Crystal  System  Method  Remark  Result
gas-phase reaction TaMe5 + NH3 → TaMe4(NH2) + CH4  -  transition-state theory on PBE0-D3(BJ)  not checked against measurements; the barrier from the reactants' complex may be much higher  log10 of the rate per molecule in s⁻¹ under 100 Pa of the co-reactant (200 °C) -1.6; log10 of the rate per molecule in s⁻¹ under 100 Pa of the co-reactant (300 °C) -0.9; log10 of the rate per molecule in s⁻¹ under 100 Pa of the co-reactant (400 °C) -0.4
an adatom of Au on free-standing monolayer 1T-ZrSe2  -  rev-vdW-DF2  such values missed their lab check  transition level above valence band (+1/0) 0.31 eV; transition level below conduction band (+1/0) 0.14 eV; transition level relative to the vacuum level (+1/0) -5.45 eV; transition level above valence band (0/-1) 0.51 eV; transition level below conduction band (0/-1) -0.05 eV; transition level relative to the vacuum level (0/-1) -5.25 eV
amorphous HfO2 with 6.7 OH per nm²  HCOOH adsorbed, 1.19 nm² cell, gas at 10 Pa  transition-state theory on optB88-vdW//r2SCAN+rVV10  not checked against measurements; one patch of a glass that a learned potential made  log10 of the equilibrium fractional coverage by the intact molecule, ignoring reactions (250 °C) -2.0
amorphous HfO₂/amorphous InGaZnO₄ heterostructure  Hf atom (bonded to 6 O at 2.02 to 2.27 Å and 1 F at 2.19 Å; bonded to the added F; 2.2 Å into the amorphous HfO2 from the interface) at an O vacancy with added 2 F (charge +2; 0.9 Å into the amorphous HfO2 from the interface) in a stack  PBEsol ΔSCF on HSE06 geometries  atoms' shifts narrowly missed their lab check; one small model of the interface; includes a wider rearrangement of the stack; atoms move off their sites; the frozen core made Hf's shifts 21% too large in test molecules  core-level Hf 4f binding-energy shift (relative to the mean line inside the amorphous HfO2 without the defect) 0.19 eV; initial-state part of the Hf 4f shift (relative to the mean line inside the amorphous HfO2 without the defect) 0.14 eV; final-state (screening) part of the Hf 4f shift (relative to the mean line inside the amorphous HfO2 without the defect) 0.05 eV